DFT results

r²SCAN gives the point defect Sn_In in Li2AgInCl6 (No. 146) (1/4 substitution) an energy of substitution of 1.55 eV.
AM05 predicts that Ti2Ge (No. 140) (remark: doubtful: it includes the strain energy of another functional's geometry) has an E_form of -0.63 eV/atom.
HSE06+D3 predicts that an ultrathin sheet of GaSBr (No. 31) (3-layer slab) has a CBM depth below vacuum of 4.00 eV.
HSE12s predicts that a (110) surface slab of CaMgAuIn (thickness: approx. 12 Å, indexing: ordered cell) has a theoretical bandgap energy of 0.00 eV.
GGA-PBEsol predicts that La6Pt4CuAuIn6 (No. 189) has a single-crystal elastic constant C33 of 125.9 GPa, a single-crystal elastic constant C44 of 49.61 GPa, a largest normal-mode wavenumber at the simulation cell's Brillouin-zone center of 175.9 cm⁻¹, a ΔE_mix vs. P-62m La3Pt2CuIn3 and P-62m La3Pt2AuIn3 of 0.971 meV/atom, a polycrystalline Poisson's ratio ν (Hill average) of 0.327 and a polycrystalline longitudinal elastic wave velocity vl of 3.700 km/s.
r²SCAN gives MgAu3Cu (No. 15) a cell length a of 4.743 Å, a lattice constant b of 14.85 Å and a unit-cell edge length c of 4.749 Å.
r²SCAN predicts that the (110) Nb3SiN surface (No. 63) (9.4 Å thick film) has a mean nearest-neighbour distance of 2.197 Å, a geometric slab thickness excluding atomic radii of 8.426 Å and a closest atom–atom distance of 2.039 Å.
optB86b-vdW gives the neutral point defect Ge_Si in Ge3Si2C3 (No. 42) (64-atom cell, μi = μi(pure element)) (remark: doubtful: it includes the strain energy of another functional's geometry) a defect formation energy of 0.98 eV.
SG4 gives La18Ir3Co2Ni (P-1) a density of states within about 0.4 eV of the Fermi energy of 1.185 states/eV per atom.
HSE gives Rh substituting for Mg in zinc-blende MgSe (F-43m) (1 in 27) (remark: doubtful) a theoretical widest band gap in the vicinity of the Fermi level of 2.133 eV. Measurements on undoped MgSe (zinc blende, F-43m) find a band gap of 4.05 eV (300 K).
r2SCAN+SOC gives an ultrathin sheet of MgSnGe2O6 (No. 146) (3-layer slab) (remark: doubtful) an ionization potential (IP) of 6.18 eV.
r²SCAN gives the neutral point defect V_O (next to 1 Fe and 1 Ta) in barium iron tantalate (Ba2FeTaO6) (No. 123) (30-atom cell, μi = μi(pure element)) (remark: not the ground state; doubtful: the run may have ended in a false, metastable or unconverged electronic or spin state) a defect formation energy of 4.95 eV.